We ran PET-OMat-S (machine-learned potential) on Sr2InTaO6 [Fm-3m] (remark: without LO-TO splitting) and found that its maximum zone-center phonon frequency (no LO-TO splitting) is 840 cm^-1.
We ran r2SCAN on LuScAu2O6 [P2/m] (remark: without LO-TO splitting) and found that its maximum zone-center phonon frequency (no LO-TO splitting) is 771 cm^-1.
We ran r²SCAN+D3(BJ) on Sn3GeS2Se6 [P3m1] (-1.2% uniaxial strain along [1-100]) (remark: without LO-TO splitting) and found that its maximum zone-center phonon frequency (no LO-TO splitting) is 336 cm^-1.
We ran PBEsol on GeSi4 [I-4m2] (remark: without LO-TO splitting) and found that its maximum zone-center phonon frequency (no LO-TO splitting) is 493 cm^-1.
We ran MACE-MPA-0 (machine-learned potential) on InGa6P7 [R3m] (-2% biaxial strain in the (0001) plane) (remark: without LO-TO splitting) and found that its maximum zone-center phonon frequency (no LO-TO splitting) is 372 cm^-1.
We ran LDA on CsSiTe3 [P-1] (remark: doubtful: it relaxed to a cell whose proportions differ from the given one's by over 8%; without LO-TO splitting) and found that its maximum zone-center phonon frequency (no LO-TO splitting) is 386 cm^-1.
When Pt3Ni2Au [P4/mmm] is calculated with EAM (force field) (remark: without LO-TO splitting), the maximum zone-center phonon frequency (no LO-TO splitting) is 236 cm^-1.
When Hg5Se4Te [R3m] (+2.4% uniaxial strain along [0001], other dimensions held) is calculated with PBEsol (remark: without LO-TO splitting), the maximum zone-center phonon frequency (no LO-TO splitting) is 166 cm^-1.